Calculated properties

- aminated monoclinic HfO2(001), with 3.8 bridging NH2 and 3.8 bridging OH per nm², reaction O-H* + HfCl4 → O-HfCl3* + HCl at a full inhibitor layer of aniline (bound by aniline + NH2* → C6H6N* + NH3; 3.8 per nm²), less one molecule per cell,, 1.06 nm² cell: rev-vdW-DF2//r2SCAN+rVV10 (remark: not checked against measurements; from a constrained structure, not a true saddle; the products lie above the transition state; the slab has a lower form) apparent activation energy relative to the separated reactants -0.55 eV, change in transition-state energy due to the inhibitor (inhibited − uninhibited, most favorable site on each) 0.29 eV
- pristine W(110), reaction Hf(NMe2)4 → C8H23HfN4* + H* (by C-H scission; Hf(NMe2)4 = tetrakis(dimethylamido)hafnium) at a full inhibitor layer of dichlorodimethylsilane (bound by SiMe2Cl2 → SiC2H6* + 2 Cl*; 2.0 per nm²), cell footprint 1.48 nm², gas pressure set to 10 Pa: transition-state theory on r2SCAN+rVV10 (remark: not checked against measurements; the inhibitors move aside, over an unknown barrier; with estimated vibrations) Arrhenius activation energy of the reaction from the adsorbed state at 250 °C 0.33 eV, log10 of the prefactor of the reaction from the adsorbed state in s⁻¹ at 250 °C 8.5, log10(k/s⁻¹) from the adsorbed state at 250 °C 5.3, log10(k_−1/s⁻¹) for the reverse step at 250 °C 6.3, log10 of the reactive sticking probability at 250 °C -6.6
- a-SiO$_{2}$ with a surface OH coverage of 4.1 per nm², reaction O-H* + GaMe3 → O-GaMe2* + CH4 (GaMe3 = trimethylgallium) at a full inhibitor layer of (dimethylamino)trimethylsilane (bound by SiMe3(NMe2) + H* → SiC3H9* + C2H7N; 2.8 per nm²), less one molecule per cell,, 1.45 nm² periodic slab model: r2SCAN+rVV10 (remark: one patch of a glass that a learned potential made; the slab has a lower form) reacting H···C separation at the transition state 1.48 Å, reacting Ga···O separation at the transition state 2.12 Å, reacting O···H separation at the transition state 1.16 Å, reacting Ga···C separation at the transition state 2.20 Å
- pristine Ru(0001), reaction [C5H7O2]* + HfCp2Me2 → Me* + [C5H7O2]Hf(C5H5)2Me* (HfCp2Me2 = bis(cyclopentadienyl)dimethylhafnium) at a full inhibitor layer of acetylacetone (enol) (bound by Hacac → C5H7O2* + ½ H2; 2.5 per nm²), 1.57 nm² periodic slab model: optB88-vdW//r2SCAN+rVV10 (remark: not checked against measurements; other bonds change too) apparent activation energy relative to the separated reactants -0.08 eV, E$_{TS}$ − E$_{IS}$, with the adsorbed state as initial state (IS) 1.02 eV, ΔE, separated reactants → adsorbed products -1.47 eV